First-principles data

When BaPPd [P63/mmc] is calculated with DFT (r2SCAN), the smallest principal value of ħω_p is 1.13 eV, the solar absorptivity of a planar surface is 49 %, the negative of the ratio of the real to the imaginary part of the permittivity at 633 nm is 0.00, the reflectivity at 633 nm is 45 %, the luminous transmittance in daylight (10 nm film) is 53 % and the absolute reflectance anisotropy between polarizations at 633 nm is 14 points. We ran DFT (PBEsol) on BaPb2Pd2 [P4/nmm] (wavelength: 532, thickness: 10) and found that its smallest principal value of ħω_p is 3.05 eV, its reflectivity at 532 nm is 48 %, its negative of the ratio of the real to the imaginary part of the permittivity at 532 nm is 0.44, its CIE 1976 lightness (L*) is 78, its red–green coordinate a* is 5 and its b* component in CIE L*a*b* color space is 18. We ran DFT (PBE) on Li2PtSn [F-43m] (wavelength: 633, thickness: 10) and found that its smallest principal value of ħω_p is 7.05 eV, its reflectivity at 633 nm is 83 %, its negative of the ratio of the real to the imaginary part of the permittivity at 633 nm is 3.11, its CIE 1976 lightness (L*) is 83, its red–green coordinate a* is 6 and its b* component in CIE L*a*b* color space is 42. When AgHg2TaF6 [P-31m] is calculated with DFT (r2SCAN), the smallest principal value of ħω_p is 0.05 eV, the solar absorptivity of a planar surface is 50 %, the negative of the ratio of the real to the imaginary part of the permittivity at 633 nm is 1.15, the reflectivity at 633 nm is 50 % and the luminous transmittance in daylight (10 nm film) is 77 %. When Li15Cu8Sn6 [R-3m] is calculated with DFT (r2SCAN), the smallest principal value of ħω_p is 3.91 eV, the solar absorptivity of a planar surface is 33 %, the negative of the ratio of the real to the imaginary part of the permittivity at 633 nm is 1.51, the reflectivity at 633 nm is 72 %, the luminous transmittance in daylight (10 nm film) is 62 % and the absolute reflectance anisotropy between polarizations at 633 nm is 8 points. When PdSeS [P213] (wavelength: 633, thickness: 10) is calculated with DFT (r2SCAN), the smallest principal value of ħω_p is 3.44 eV, the optical transmission window width above the lowest-energy plasmon is 0.00 eV, the reflectivity at 633 nm is 30 %, the negative of the ratio of the real to the imaginary part of the permittivity at 633 nm is 0.00, the CIE 1976 lightness (L*) is 69 and the red–green coordinate a* is -7. We ran DFT (r2SCAN) on CaCo4ScSi4 [P4/mmm] and found that its smallest principal value of ħω_p is 3.49 eV, its solar absorptivity of a planar surface is 46 %, its negative of the ratio of the real to the imaginary part of the permittivity at 633 nm is 0.08, its reflectivity at 633 nm is 47 %, its luminous transmittance in daylight (10 nm film) is 38 % and its absolute reflectance anisotropy between polarizations at 633 nm is 6 points. When P2Ru2Sr [I4/mmm] (wavelength: 633, thickness: 10) is calculated with DFT (r2SCAN), the smallest principal value of ħω_p is 3.38 eV, the reflectivity at 633 nm is 45 %, the negative of the ratio of the real to the imaginary part of the permittivity at 633 nm is 0.00, the CIE 1976 lightness (L*) is 69, the red–green coordinate a* is 7 and the b* component in CIE L*a*b* color space is -4.